{"formula": "Ge(100)-(2×1), with one SH and one H on each dimer, and every SH on the same side of the row", "case": "gain peak (mostly the antisymmetric C-H stretch of CH3 bonded to N; the lower in wavenumber of 2 such) in the infrared difference spectrum (after less before, reacting groups only, field normal to the surface, 20 cm-1 line width) of the step S-H* + Hf(NMe2)4 → S-Hf(NMe2)3* + HNMe2, 1.3 nm² cell", "xc": "r²SCAN+rVV10", "remark": "not checked against measurements; the product may have lower forms", "infrared intensity gained (per cell, as that of one line of the same height) [km/mol]": 100}
{"formula": "hydroxylated α-cristobalite SiO2(101) with 4.9 single silanols per nm²", "case": "reaction O-SbCl2* + H → O-SbCl* + HCl (ligand's removal by a hydrogen atom; following O-H* + SbCl3 → O-SbCl2* + HCl; the grafted Sb is bonded to one O of the surface), 1.63 nm² cell", "xc": "r²SCAN+rVV10", "remark": "not checked against measurements", "adsorption energy before reaction (negative if bound) [eV]": -0.10, "reaction energy (from the separated reactants to the separated products) [eV]": -0.63, "reaction energy (from the separated reactants to the separated products, at the best site found) [eV]": -0.78, "reaction energy (from the separated reactants to the adsorbed products, before desorption) [eV]": -1.03, "desorption energy of the gaseous product [eV]": 0.40}
{"formula": "zinc-blende aluminum phosphide", "sg": "F-43m", "case": "Cd-for-Al substitution", "xc": "r²SCAN", "Bader charge of the Cd atom (defect charge -1) [e]": 0.58}
{"formula": "HfO2:Ce (Pca2₁, Ce on 12.5% of cation sites)", "case": "(111) film at 0% biaxial strain, one quasi-random Hf28Ce4O64 cell, uniform polarization reversal through the tetragonal structure", "xc": "r²SCAN+rVV10", "remark": "not checked against measurements", "switching barrier [meV per formula unit]": 61.3, "energy of the reversed state relative to the start, with the dopants left in place [meV per formula unit]": 3.5, "spontaneous polarization (half the charge switched along c) [μC/cm²]": 48.8, "spontaneous polarization (normal to the film) [μC/cm²]": 28.4}
{"formula": "short-circuited W(110)/Pca2_1-Hf0.5Zr0.5O2(001)/W(110) heterostructure", "case": "8 cation planes thick, ordered alloy, bcc W strained to fit the film, abrupt single-domain model, polarization counted from cubic fluorite", "xc": "r²SCAN+rVV10", "remark": "not checked against measurements", "out-of-plane electric field in the film (negative if it opposes the polarization) [MV/cm]": 2.7}
{"formula": "HZO", "sg": "Pc", "case": "Mg-for-Hf substitution paired with an O monovacancy, on the O site with 2 Hf + 1 Zr neighbours at a mean 2.11 Å, net spin 1 μB at charge +1 and 0 μB at charge 0", "xc": "HISS", "remark": "one charge is never the lowest (negative U); the host itself traps this carrier about as well; this method missed its lab check", "transition level above valence band (+1/0) [eV]": 1.28, "transition level below conduction band (+1/0) [eV]": 5.21}
{"formula": "amorphous In-Ga-O with In:Ga = 2:1", "case": "O atom (bonded to 1 In and 2 Ga at 1.83 to 2.12 Å), defect-free, quenched sample 3", "xc": "r²SCAN with semicore states", "remark": "such values missed their lab check; a learned potential made the glass", "quadrupole coupling C_Q of ¹⁷O [MHz]": 4.77}
{"formula": "magnesium oxide", "sg": "Fm-3m", "case": "Nb-for-Mg substitution, net spin 0 μB at charge +3 and 1 μB at charge +2", "xc": "DD-r²SCAN", "transition level above valence band (+3/+2) [eV]": 3.52, "transition level below conduction band (+3/+2) [eV]": 5.10}
{"formula": "silicon carbodiimide nitride", "sg": "Aea2", "case": "Ir-for-C substitution", "xc": "HSE06", "zero phonon line (electron capture at charge 0) [eV]": 3.42, "relaxation energy (electron capture at charge 0) [eV]": 0.93, "emission peak if radiative (electron capture at charge 0) [eV]": 2.48, "emission width at 300 K (electron capture at charge 0) [eV]": 0.70}
{"formula": "clean (010) face of beta-Ga2O3", "case": "etch step *Ga + *OH + HBr(g) → *Ga-Br + H2O(g) (HBr turning OH into H2O; once the site has reacted with 1 HBr), 1.37 nm² cell", "xc": "transition-state theory on rev-vdW-DF2//r²SCAN+rVV10", "remark": "not checked against measurements; a barrierless path may exist; the barrier may be largely the molecule's release from another site; the surface is metastable, as it has a lower form", "log10 of the rate of crossing the barrier in s⁻¹ (from the gas at 1 Torr, per free site, 25 °C)": 4.4, "log10 of the rate of crossing the barrier in s⁻¹ (from the gas at 1 Torr, per free site, 250 °C)": 3.6, "log10 of the rate of crossing the barrier in s⁻¹ (from the gas at 1 Torr, per free site, 600 °C)": 3.3, "log10 of the rate constant of crossing the barrier in s⁻¹ (from the adsorbed state, 25 °C)": 5.3, "log10 of the rate constant of crossing the barrier in s⁻¹ (from the adsorbed state, 250 °C)": 8.3, "log10 of the rate constant of crossing the barrier in s⁻¹ (from the adsorbed state, 600 °C)": 9.9}
{"formula": "amorphous In-Ga-Zn-O (In:Ga:Zn = 1:1:2)", "case": "O atom (bonded to 2 In and 2 Zn; 2.74 Å from the defect) at an O vacancy holding one H (charge -1; as H on metal; the missing O was bonded to 1 In, 1 Ga and 2 Zn; nearest metals In at 1.6 Å, Ga at 1.6 Å, Zn at 2.5 Å, Ga at 2.9 Å and Zn at 2.9 Å)", "xc": "LAK on r²SCAN geometries", "remark": "such values missed their lab check; a learned potential made the glass; metals trap two of the electrons, and in HSE06 such forms are almost never as stable as charge +1", "quadrupole coupling C_Q of ¹⁷O [MHz]": 1.43}
{"formula": "P-4m2 InAlP2 doped with 1.4×10^21 cm^-3 C on P sites (6.25% substitution)", "case": "ordered alloy, periodic array of neutral dopants, at the undoped r2SCAN lattice, no spin-orbit coupling", "xc": "LAK on r²SCAN geometries", "remark": "the same calculation in HSE06 missed its lab check", "computed change in the band gap (undoped host with as many holes in jellium) [eV]": 0.048, "optical effective mass (undoped host with as many holes in jellium) [m_e]": 0.740, "unscreened plasma energy (undoped host with as many holes in jellium) [eV]": 1.59}
{"formula": "amorphous In-Zn-O with In:Zn = 1:2", "case": "In atom (bonded to 6 O at 2.13 to 2.26 Å), defect-free, quenched sample 3", "xc": "LAK on r²SCAN geometries", "remark": "such values missed their lab check, which had only other elements; a learned potential made the glass", "quadrupole coupling C_Q of ¹¹⁵In [MHz]": -115}
{"formula": "the reaction H2O2* → OOH* + H* on Mo(110) precovered with 2.7 CH2CHCH2 per nm²", "case": "1.12 nm² cell", "xc": "rev-vdW-DF2", "remark": "this method missed its lab check on clean surfaces' barriers; only an estimate, as no saddle converged; a reactant or product has no intact minimum; the clean surface's value is doubtful", "energy of the transition state less that on the clean surface, both relative to the gas [eV]": 0.35}
{"formula": "Pt(CH3)2 + H2S → PtH(CH3)2(SH) (gas phase, oxidative addition)", "xc": "CCSD(T)//ωB97X-D3(BJ)", "remark": "the same calculation in ωB97M-V missed its lab check on activation energies; its basis overbinds saddles with such heavy atoms, so the barrier is probably too low", "activation enthalpy at 298 K (from separated reactants, singlet path) [kJ/mol]": -46.0}
{"formula": "bare Al(111)", "case": "ordered monolayer of the carboxylic acid C9H18O2 (R-COOH → RCOO* + ½ H2, R = octyl), 3.63 molecules per nm², 1 per cell", "xc": "optB88-vdW on rev-vdW-DF2 geometries", "remark": "not checked against measurements; a thicker slab binds a little more weakly", "reaction energy per molecule (from the uncoated surface and the gas, negative if favourable) [eV]": -2.77}
{"formula": "decomposition of surface-bound CH3CH(CH3)O to surface-bound CH3C(CH3)O and hydrogen adatom on Co(0001)", "xc": "optB88-vdW//rev-vdW-DF2", "remark": "the same calculation in rev-vdW-DF2 missed its lab check", "activation barrier from the adsorbed reactant [eV]": 0.98}
{"formula": "CuAu-I ordered InGaAs2", "case": "S-for-As substitution paired with an As monovacancy, In and Ga in alternate (001) planes (the real alloy is mostly random), charge 0", "xc": "r²SCAN", "remark": "such values missed their lab check; one k-point can split like atoms by about 0.3 eV", "initial-state As 3d binding-energy shift from the perfect crystal (one atom 5.4 Å from the defect's centre) [eV]": 0.06, "initial-state As 3d binding-energy shift from the perfect crystal (one atom 5.7 Å from the defect's centre) [eV]": -0.02}
{"formula": "adsorbed SiHCl3 → adsorbed SiCl3 + adsorbed H on Ni/Si-terminated NiSi(111) bearing 1.9 Me-amd ligands per nm²", "case": "1.54 nm² cell, Me-amd: N,N'-dimethylacetamidinate", "xc": "r²SCAN+rVV10//rev-vdW-DF2", "remark": "the same calculation in rev-vdW-DF2 missed its lab check on clean surfaces' barriers; the layer rearranges into a higher form than its reference, and a lower one may exist; the search may have missed a lower arrangement of the layer", "activation barrier from the adsorbed reactant [eV]": 0.63}
{"formula": "a-InGaZnO4 terminated by OH at an areal density of 6.9 nm⁻²", "case": "band of the antisymmetric deformation of CH3 bonded to Al (4 modes per cell) at the reacting site after the step O-H* + AlMe3 → O-AlMe2* + CH4, 1.2 nm² cell", "xc": "PBEsol", "remark": "such values missed their lab check in r2SCAN+rVV10; one small patch, and a learned potential made the glass; the product may have lower forms", "harmonic wavenumber (intensity-weighted mean) [cm-1]": 1390}
{"formula": "clean Ir(111)", "case": "band of the Ir-C stretch of CH3 bonded to Ir (one mode per cell) at the reacting site before the step Me* → CH2* + H* (earlier: Me is adsorbed alone), 1.0 nm² cell", "xc": "rev-vdW-DF2", "mean length of the stretching bonds [Å]": 2.127}
{"formula": "F-43m AlP containing 7.6×10²⁰ cm⁻³ of Ge_Al defects (3.12% of Al sites)", "case": "periodic array of neutral dopants, at the undoped r2SCAN lattice, no spin-orbit coupling", "xc": "TASK on r²SCAN geometries", "remark": "not checked against measurements; dopant states pin the Fermi level, so the carrier count is an estimate", "mean energy of the majority-spin Ge s level in the conduction band (above the valence band edge) [eV]": 2.53, "bottom of the majority-spin Ge s level in the conduction band (above the valence band edge) [eV]": 2.34, "top of the majority-spin Ge s level in the conduction band (above the valence band edge) [eV]": 2.60, "filling of the majority-spin Ge s level in the conduction band [%]": 77, "share on Ge of the majority-spin Ge s level in the conduction band [%]": 31}
{"formula": "clean amorphous HfO2 surface", "case": "O atom (in C2H3O2; bonded to C; accepting an H bond from O) of reacted acetic acid (split into C2H3O2 (on Hf) and H (on O)), coverage 0.84 per nm²", "xc": "PBEsol ΔSCF on r²SCAN+rVV10 geometries", "remark": "its lab check passed, but had no case like this; one small patch, and a learned potential made the glass; other products may be lower", "core-level O 1s binding energy (from the vacuum level of the adsorbate-free surface, calibrated to one measured line) [eV]": 537.04, "core-level O 1s binding-energy shift (relative to the substrate's own line) [eV]": 1.27}
{"formula": "Mn(OH)(hfac) + e⁻ → Mn(OH) + hfac⁻ (gas-phase DEA)", "case": "hfac: hexafluoroacetylacetonato", "xc": "r²SCAN-D4//ωB97X-D3(BJ)", "remark": "not checked against measurements", "thermochemical threshold energy at 0 K [eV]": 0.56}